- NiAs-type ScTe [P63/mmc]: MACE-MPA-0 (machine-learned potential) mean atomic volume 25.6 Å3/atom
- AuBr3 (auric bromide) [P-1, #2], P = 3 GPa: rVV10 calculated minimum direct band gap 0.548 eV